DFT results

1. Ga6NP5 in C222, +2.4% biaxial strain in the (001) plane: GLLB-SC computed band gap 1.21 eV